Simulation summary

amorphous Ta₅₄Si₃₆N₁₀ (a-Ta₅₄Si₃₆N₁₀), prepared by the melt-quenching technique; PBEsol (remark: a learned potential made the glass); typical nearest-neighbor distance r_NN among N atoms: 3.16 Å; typical interatomic distance from nitrogen to the closest silicon: 2.98 Å; typical interatomic distance from nitrogen to the closest tantalum: 2.06 Å; typical nearest-neighbor distance r_NN among Si atoms: 2.50 Å; typical interatomic distance from silicon to the closest tantalum: 2.56 Å; typical nearest-neighbor distance r_NN among Ta atoms: 2.82 Å